| Crystal | Symmetry | Case | Functional | Result |
|---|---|---|---|---|
| hexagonal CrSi2 | - | under uniaxial strain of +2.4% in the [0001] direction, other dimensions fixed | PBEsol | nearest-neighbor distance averaged over all atoms 2.496 angstrom; smallest first-neighbour distance of silicon 2.495 angstrom; longest center-to-vertex distance in the Si coordination polyhedron 2.524 angstrom |
| Fe7Co5Ni2 intermetallic | Cmmm | +6.75% [100]/[001] shear strain | PBE | electronic DOS in a window of about ±0.4 eV centered on the Fermi energy 0.929 states/eV per atom; spin polarisation of the electronic states near the Fermi level -66.80 %; largest on-site spin moment 2.789 μB; E_strained − E_unstrained 19.52 meV/atom; shear component of the stress tensor 8.085 GPa |